Computed values

Compound  Symmetry  Functional  Result
MgPtTe  F-43m  DFT (r2SCAN)  Pt 5d projected DOS at the Fermi level (states/eV per Pt atom) 0.068; Te 5s projected DOS at the Fermi level (states/eV per Te atom) 0.031; Te 5p projected DOS at the Fermi level (states/eV per Te atom) 0.15
EuMoON2  P1  DFT (r2SCAN)  Eu 5d projected DOS at the Fermi level (states/eV per Eu atom) 0.047; Eu 4f projected DOS at the Fermi level (states/eV per Eu atom) 2.85; Mo 4d projected DOS at the Fermi level (states/eV per Mo atom) 0.23; O 2p projected DOS at the Fermi level (states/eV per O atom) 0.067; N 2p projected DOS at the Fermi level (states/eV per N atom) 0.076
Ag3SnSb  P21/m  DFT (r2SCAN)  Ag 4d projected DOS at the Fermi level (states/eV per Ag atom) 0.064; Sn 5s projected DOS at the Fermi level (states/eV per Sn atom) 0.11; Sn 5p projected DOS at the Fermi level (states/eV per Sn atom) 0.48; Sb 5s projected DOS at the Fermi level (states/eV per Sb atom) 0.040; Sb 5p projected DOS at the Fermi level (states/eV per Sb atom) 0.68
Ag5Cu2F12  Cm  r²SCAN+U  Ag 4d projected DOS at the Fermi level (states/eV per Ag atom) 0.65; Cu 3d projected DOS at the Fermi level (states/eV per Cu atom) 0.021; F 2p projected DOS at the Fermi level (states/eV per F atom) 0.12
Ba2MgAlTe5  Cmc21  r²SCAN+rVV10  Ba 5d projected DOS at the Fermi level (states/eV per Ba atom) 0.12; Al 3p projected DOS at the Fermi level (states/eV per Al atom) 0.035; Te 5s projected DOS at the Fermi level (states/eV per Te atom) 0.004; Te 5p projected DOS at the Fermi level (states/eV per Te atom) 0.82
Sc4Ni2PtAu  R-3m  DFT (r2SCAN)  Sc 3d projected DOS at the Fermi level (states/eV per Sc atom) 0.50; Ni 3d projected DOS at the Fermi level (states/eV per Ni atom) 0.44; Pt 5d projected DOS at the Fermi level (states/eV per Pt atom) 0.14; Au 5d projected DOS at the Fermi level (states/eV per Au atom) 0.096
La3Ag5Zn6  Immm  DFT (r2SCAN)  La 5d projected DOS at the Fermi level (states/eV per La atom) 1.06; La 4f projected DOS at the Fermi level (states/eV per La atom) 0.12; Ag 4d projected DOS at the Fermi level (states/eV per Ag atom) 0.040; Zn 3d projected DOS at the Fermi level (states/eV per Zn atom) 0.006
Cr4Al8Si3  P-1  DFT (r2SCAN)  Cr 3d projected DOS at the Fermi level (states/eV per Cr atom) 0.51; Al 3p projected DOS at the Fermi level (states/eV per Al atom) 0.091; Si 3p projected DOS at the Fermi level (states/eV per Si atom) 0.053
Y2IrGa6  C2/m  DFT (r2SCAN)  Y 4d projected DOS at the Fermi level (states/eV per Y atom) 0.55; Ir 5d projected DOS at the Fermi level (states/eV per Ir atom) 0.70; Ga 4s projected DOS at the Fermi level (states/eV per Ga atom) 0.035; Ga 4p projected DOS at the Fermi level (states/eV per Ga atom) 0.25
YScCr2B8  Pmc21  DFT (r2SCAN)  Y 4d projected DOS at the Fermi level (states/eV per Y atom) 0.077; Sc 3d projected DOS at the Fermi level (states/eV per Sc atom) 0.094; Cr 3d projected DOS at the Fermi level (states/eV per Cr atom) 0.10; B 2p projected DOS at the Fermi level (states/eV per B atom) 0.012
Yb4AmO(BO3)3  Cm  DFT (r2SCAN)  Yb 5d projected DOS at the Fermi level (states/eV per Yb atom) 0.024; Yb 4f projected DOS at the Fermi level (states/eV per Yb atom) 3.54; Am 6d projected DOS at the Fermi level (states/eV per Am atom) 0.056; Am 5f projected DOS at the Fermi level (states/eV per Am atom) 1.40; B 2p projected DOS at the Fermi level (states/eV per B atom) 0.012; O 2p projected DOS at the Fermi level (states/eV per O atom) 0.030
CaAgAl  Imma  DFT (r2SCAN)  Ca 3d projected DOS at the Fermi level (states/eV per Ca atom) 0.48; Ag 4d projected DOS at the Fermi level (states/eV per Ag atom) 0.050; Al 3p projected DOS at the Fermi level (states/eV per Al atom) 0.43